Computed values

Within HSE06, P incorporated on the S sublattice (next to 3 W) in trigonal WMoS2Te2 (P3m1) (25% P-doped) (remark: doubtful) is found to have a net spin moment of the cell of 0.425 μB and a largest spin moment on one atom of 0.259 μB. Within PBE+D2, Sr substituting for K (site 2 of 3) in K5Cl4Br (R-3m) (20% Sr) (remark: doubtful) is found to have a net spin moment of the cell of 0.019 μB and a largest spin moment on one atom of 0.006 μB. Within PBEsol, Si incorporated on the N sublattice in wurtzite H4NF (1/6 substitution) is found to have a net spin moment of the cell of 1 μB and a largest spin moment on one atom of 0.104 μB. A neutral vacant Ca site in hexagonal CsCaBr3 (cesium calcium bromide) (P6_3/mmc) (simulation box of 30 atoms) was studied in r2SCAN, where its net spin moment of the cell equals 2 μB. A neutral Te vacancy in BeTeO4 (I-4) (30-atom cell) was studied in PBEsol+D3(BJ), where its net spin moment of the cell equals 2 μB and its largest spin moment on one atom equals 0.393 μB. Within rSCAN, Ti substituting for In (3-fold site) in In2CS (P3m1) (under +1% of biaxial strain in the (0001) plane (on the ordered crystal's own axes), 12.5% Ti) (remark: doubtful: the moment doesn't fit the electron count, so bands are partly filled on this k-mesh) is found to have a net spin moment of the cell of 0.884 μB and a largest spin moment on one atom of 0.456 μB. S incorporated on the Se sublattice (next to 3 Bi) in triclinic MnBi2Se2Te2 (P1) (1/8 substitution) was studied in LDA, where its net spin moment of the cell equals 0.000 μB and its largest spin moment on one atom equals 4.521 μB. A neutral vacant Sr site in tetragonal Sr2HfTiO6 (I4/m) (simulation box of 40 atoms) was studied in PBE (remark: doubtful), where its net spin moment of the cell equals 0.433 μB and its largest spin moment on one atom equals 0.028 μB. Pb incorporated on the Bi sublattice in a sheet of BiSbSTe2 (1/4 substitution) was studied in PBE (remark: doubtful: the moment doesn't fit the electron count, so bands are partly filled on this k-mesh), where its net spin moment of the cell equals 0.727 μB and its largest spin moment on one atom equals 0.063 μB. Cu incorporated on the Ni sublattice in nickel aluminate spinel (1/4 substitution) was studied in HSE06, where its net spin moment of the cell equals 7 μB and its largest spin moment on one atom equals 1.859 μB. Within PBEsol, Ga incorporated on the Si sublattice (site 1 of 3) in trigonal ZrSiC2 (P3m1) (16.7% Ga-doped) (remark: doubtful) is found to have a net spin moment of the cell of 0.094 μB and a largest spin moment on one atom of 0.036 μB. Within LDA, Sb incorporated on the Sn sublattice (site 1 of 2) in trigonal Zr2Sn2S7Se (P3m1) (16.7% Sb-doped) (remark: doubtful) is found to have a net spin moment of the cell of 0.103 μB and a largest spin moment on one atom of 0.014 μB. A neutral vacant Zn site (site 2 of 2) in monoclinic Zn2GaAl3O8 (Cm) (simulation box of 28 atoms) was studied in vdW-DF2, where its net spin moment of the cell equals 2 μB and its largest spin moment on one atom equals 0.497 μB. Within AM05, Sb substituting for S (next to 3 Hf) in HfZrS4 (P-3m1) (1 in 16) (remark: doubtful: the moment doesn't fit the electron count, so bands are partly filled on this k-mesh) is found to have a net spin moment of the cell of 0.544 μB and a largest spin moment on one atom of 0.152 μB. Within r2SCAN, Sr substituting for La in hexagonal La2O3 (P-3m1) (1 in 12) is found to have a net spin moment of the cell of 1.001 μB and a largest spin moment on one atom of 0.087 μB. Within PBE, a neutral vacant Si site (site 2 of 3) in trigonal ordered Si0.5Sn0.5 (P3m1) (simulation box of 24 atoms) is found to have a net spin moment of the cell of 0.007 μB and a largest spin moment on one atom of 0.001 μB. A neutral Mg vacancy (next to 4 Te) in Mg3SeTe2 (I-4m2) (30-atom cell) was studied in r2SCAN, where its net spin moment of the cell equals 2 μB and its largest spin moment on one atom equals 0.237 μB. A neutral vacant N site (5-fold site) in tetragonal Ca3BN3 (P4/mmm) (simulation box of 28 atoms) was studied in PBEsol (remark: doubtful), where its net spin moment of the cell equals 1 μB. A neutral vacant Bi site in a sheet of Bi2Se3 (bismuth selenide) (simulation box of 35 atoms) was studied in HSEsol (remark: doubtful), where its net spin moment of the cell equals 3 μB. Within PBE, a neutral vacant Se site in rock salt lead selenide (Fm-3m) (simulation box of 32 atoms) (remark: doubtful: the moment doesn't fit the electron count, so bands are partly filled on this k-mesh) is found to have a net spin moment of the cell of 0.748 μB and a largest spin moment on one atom of 0.031 μB. Within LDA, Bi incorporated on the Si sublattice (site 1 of 2) in α-silicon nitride (P31c) (1/12 substitution) is found to have a net spin moment of the cell of 0.999 μB and a largest spin moment on one atom of 0.151 μB. Mn incorporated on the Cu sublattice in cuprite cuprous oxide (1/16 substitution) was studied in PBE, where its net spin moment of the cell equals 4.031 μB and its largest spin moment on one atom equals 3.918 μB. Within r2SCAN, a neutral vacant Al site in trigonal Sc2AlN3 (P-3m1) (simulation box of 24 atoms) (remark: doubtful: the moment doesn't fit the electron count, so bands are partly filled on this k-mesh) is found to have a net spin moment of the cell of 1.959 μB and a largest spin moment on one atom of 0.223 μB. A neutral Sn-on-Se antisite defect in NaCl-type tin selenide (simulation box of 32 atoms) was studied in PBEsol (remark: doubtful: the moment doesn't fit the electron count, so bands are partly filled on this k-mesh), where its net spin moment of the cell equals 0.652 μB and its largest spin moment on one atom equals 0.074 μB.